Tl2H2I3Br [Fmm2], -0.5% biaxial strain in the (001) plane; DFT-HSE06; volume 34.0 Å³/atom
PdAl [Pmmn, #59]; EAM (force field) (remark: doubtful: it relaxed to a cell whose proportions differ from the given one's by over 8%); minimum optical phonon frequency ω_min at the Γ point (imaginary modes negative) 95.14 cm^-1
Cd3ZnSe4 [I-42m, #121]; MACE-MPA-0 (machine-learned potential); largest normal-mode wavenumber at the simulation cell's Brillouin-zone center 185.4 cm^-1
MgLaCuP2 [P3m1]; PBEsol+D3(BJ); minimum optical phonon frequency ω_min at the Γ point (imaginary modes negative) 122.0 cm^-1
Ga5P2As2Sb [R3m, #160], biaxially strained by +1% in the (10-10) plane; PET-OMAD-S (machine-learned potential); volume 23.0 Å³/atom
TeSe2 [C2/m]; PBE0; calculated bandgap 1.62 eV
LaHfBiO6 [P312, #149]; DFT-HSE06; calculated bandgap 3.63 eV
Ra2LaMoO6 [Fm-3m, #225], biaxially strained by -1.5% in the (001) plane; DFT-r2SCAN (remark: without LO-TO splitting); highest Γ-point phonon frequency 779 cm^-1